Calculated properties

- As<sub>3</sub>HfNa<sub>5</sub> in P2<sub>1</sub>/c: r2SCAN shifted to the HSE06 gap zero-frequency electronic refractive index 2.60, optical permittivity ε<sub>opt</sub> 6.75, optical constant n at 589 nm 3.26, birefringence in the long-wavelength limit 0.039, birefringence value (Δn) at λ = 589 nm 0.668, optical absorption edge at 1 μm⁻¹ (direct transitions only) 1.77 eV
- C<sub>18</sub>H<sub>48</sub>GeSi<sub>3</sub>Sn in R3: r2SCAN+rVV10 shifted to the HSE06 gap zero-frequency electronic refractive index 1.68, optical permittivity ε<sub>opt</sub> 2.82, optical constant n at 589 nm 1.71, birefringence in the long-wavelength limit 0.011, birefringence value (Δn) at λ = 589 nm 0.014, Abbe number 33
- cubic ReSnF6 in Fm-3m: r2SCAN shifted to the HSE06 gap zero-frequency electronic refractive index 1.58, optical permittivity ε<sub>opt</sub> 2.48, optical constant n at 589 nm 1.60, Abbe number 32, optical absorption edge at 1 μm⁻¹ (direct transitions only) 4.22 eV, calculated absorption onset energy minus bandgap 0.09 eV
- Hf2TiO6 in P42/mnm: r2SCAN shifted to the HSE06 gap zero-frequency electronic refractive index 2.14, optical permittivity ε<sub>opt</sub> 4.60, optical constant n at 589 nm 2.20, birefringence in the long-wavelength limit 0.112, birefringence value (Δn) at λ = 589 nm 0.116, Abbe number 28
- CsP<sub>2</sub>S<sub>7</sub>Sb in C2: r2SCAN+rVV10 shifted to the HSE06 gap zero-frequency electronic refractive index 2.45, optical permittivity ε<sub>opt</sub> 6.02, optical constant n at 589 nm 2.68, birefringence in the long-wavelength limit 0.216, birefringence value (Δn) at λ = 589 nm 0.353, Abbe number 6.9
- Ca3BiP in Pm-3m: r2SCAN+rVV10 shifted to the HSE06 gap zero-frequency electronic refractive index 3.50, optical permittivity ε<sub>opt</sub> 12.3, optical constant n at 589 nm 3.68, optical absorption edge at 1 μm⁻¹ (direct transitions only) 0.73 eV, calculated absorption onset energy minus bandgap 0.11 eV, optical absorption edge at 10 μm⁻¹ (direct transitions only) 1.32 eV
- Sr3(BH4)3(BO3) in Cmc21: r2SCAN shifted to the HSE06 gap zero-frequency electronic refractive index 1.62, optical permittivity ε<sub>opt</sub> 2.62, optical constant n at 589 nm 1.63, birefringence in the long-wavelength limit 0.015, birefringence value (Δn) at λ = 589 nm 0.016, Abbe number 54
- NaCuPtO4 in Imma: r2SCAN shifted to the HSE06 gap zero-frequency electronic refractive index 2.45, optical permittivity ε<sub>opt</sub> 5.98, optical constant n at 589 nm 2.82, birefringence in the long-wavelength limit 0.034, birefringence value (Δn) at λ = 589 nm 0.227, optical absorption edge at 1 μm⁻¹ (direct transitions only) 2.08 eV
- C<sub>14</sub>H<sub>16</sub>CdCl<sub>4</sub>N<sub>2</sub> in P2<sub>1</sub>/c: r2SCAN+rVV10 shifted to the HSE06 gap zero-frequency electronic refractive index 1.81, optical permittivity ε<sub>opt</sub> 3.29, optical constant n at 589 nm 1.90, birefringence in the long-wavelength limit 0.346, birefringence value (Δn) at λ = 589 nm 0.491, Abbe number 10
- Bi<sub>2</sub>Cs<sub>2</sub>LiY in Ibam: r2SCAN+rVV10 shifted to the HSE06 gap zero-frequency electronic refractive index 2.68, optical permittivity ε<sub>opt</sub> 7.16, optical constant n at 589 nm 3.38, birefringence in the long-wavelength limit 0.203, birefringence value (Δn) at λ = 589 nm 0.398, optical absorption edge at 1 μm⁻¹ (direct transitions only) 1.91 eV
- C14H20N2S2 in P-1: r2SCAN+rVV10 shifted to the HSE06 gap zero-frequency electronic refractive index 1.79, optical permittivity ε<sub>opt</sub> 3.19, optical constant n at 589 nm 1.83, birefringence in the long-wavelength limit 0.145, birefringence value (Δn) at λ = 589 nm 0.168, Abbe number 25
- CeLiOS in P4/nmm: r2SCAN shifted to the HSE06 gap zero-frequency electronic refractive index 2.04, optical permittivity ε<sub>opt</sub> 4.18, optical constant n at 589 nm 2.09, birefringence in the long-wavelength limit 0.053, birefringence value (Δn) at λ = 589 nm 0.062, Abbe number 28
- Li<sub>2</sub>O<sub>4</sub>SnSr in I-42m: r2SCAN shifted to the HSE06 gap zero-frequency electronic refractive index 1.81, optical permittivity ε<sub>opt</sub> 3.27, optical constant n at 589 nm 1.84, birefringence in the long-wavelength limit 0.034, birefringence value (Δn) at λ = 589 nm 0.038, Abbe number 33
- Cl<sub>9</sub>Mg<sub>2</sub>PbRb<sub>3</sub> in P-3m1: r2SCAN+rVV10 shifted to the HSE06 gap zero-frequency electronic refractive index 1.74, optical permittivity ε<sub>opt</sub> 3.04, optical constant n at 589 nm 1.78, birefringence in the long-wavelength limit 0.014, birefringence value (Δn) at λ = 589 nm 0.015, Abbe number 33
- CaCu<sub>2</sub>S<sub>2</sub> in P-3m1: r2SCAN shifted to the HSE06 gap zero-frequency electronic refractive index 2.61, optical permittivity ε<sub>opt</sub> 6.80, optical constant n at 589 nm 2.81, birefringence in the long-wavelength limit 0.053, birefringence value (Δn) at λ = 589 nm 0.071, optical absorption edge at 1 μm⁻¹ (direct transitions only) 2.52 eV
- CaCl<sub>6</sub>MgTl<sub>2</sub> in C2/m: r2SCAN+rVV10 shifted to the HSE06 gap zero-frequency electronic refractive index 1.87, optical permittivity ε<sub>opt</sub> 3.51, optical constant n at 589 nm 1.91, birefringence in the long-wavelength limit 0.018, birefringence value (Δn) at λ = 589 nm 0.020, Abbe number 30
- barium disulfide in C2/c: r2SCAN+rVV10 shifted to the HSE06 gap zero-frequency electronic refractive index 2.17, optical permittivity ε<sub>opt</sub> 4.71, optical constant n at 589 nm 2.28, birefringence in the long-wavelength limit 0.341, birefringence value (Δn) at λ = 589 nm 0.418, optical absorption edge at 1 μm⁻¹ (direct transitions only) 2.93 eV
- Cs2Np2SnSe6 in C2/m: r2SCAN+rVV10 shifted to the HSE06 gap zero-frequency electronic refractive index 2.54, optical permittivity ε<sub>opt</sub> 6.47, optical constant n at 589 nm 2.55, birefringence in the long-wavelength limit 0.404, birefringence value (Δn) at λ = 589 nm 0.223, optical absorption edge at 1 μm⁻¹ (direct transitions only) 1.46 eV
- AlO<sub>8</sub>Si<sub>3</sub>Tl in P-1: r2SCAN shifted to the HSE06 gap zero-frequency electronic refractive index 1.64, optical permittivity ε<sub>opt</sub> 2.68, optical constant n at 589 nm 1.65, birefringence in the long-wavelength limit 0.011, birefringence value (Δn) at λ = 589 nm 0.012, Abbe number 50
- GaINiO<sub>6</sub> in P-31c: r2SCAN shifted to the HSE06 gap zero-frequency electronic refractive index 1.99, optical permittivity ε<sub>opt</sub> 3.94, optical constant n at 589 nm 2.03, birefringence in the long-wavelength limit 0.048, birefringence value (Δn) at λ = 589 nm 0.044, Abbe number 32
- C<sub>6</sub>H<sub>6</sub>Br<sub>2</sub>Cl<sub>2</sub>CuN<sub>4</sub> in P2<sub>1</sub>/c: r2SCAN+rVV10 shifted to the HSE06 gap zero-frequency electronic refractive index 1.78, optical permittivity ε<sub>opt</sub> 3.18, optical constant n at 589 nm 1.82, birefringence in the long-wavelength limit 0.289, birefringence value (Δn) at λ = 589 nm 0.306, Abbe number 31
- F<sub>7</sub>K<sub>2</sub>Mn<sub>2</sub>Rb in I4/mmm: r2SCAN+U shifted to the HSE06 gap zero-frequency electronic refractive index 1.46, optical permittivity ε<sub>opt</sub> 2.14, optical constant n at 589 nm 1.47, birefringence in the long-wavelength limit 0.001, birefringence value (Δn) at λ = 589 nm 0.002, Abbe number 79
- F<sub>6</sub>In<sub>3</sub>Na in Fm-3m: r2SCAN shifted to the HSE06 gap zero-frequency electronic refractive index 1.80, optical permittivity ε<sub>opt</sub> 3.26, optical constant n at 589 nm 1.87, Abbe number 18, optical absorption edge at 1 μm⁻¹ (direct transitions only) 4.24 eV, calculated absorption onset energy minus bandgap 0.18 eV
- sodium tetratungstate in C2/m: r2SCAN shifted to the HSE06 gap zero-frequency electronic refractive index 2.13, optical permittivity ε<sub>opt</sub> 4.55, optical constant n at 589 nm 2.23, birefringence in the long-wavelength limit 0.184, birefringence value (Δn) at λ = 589 nm 0.251, Abbe number 15